Simulation summary

GGA-PBEsol gives Rb_Cs in Cs2NaErF6 [I4/mmm, No. 139] (1/6 substitution) (remark: not the ground state) a largest spin moment on one atom of 2.896 μB.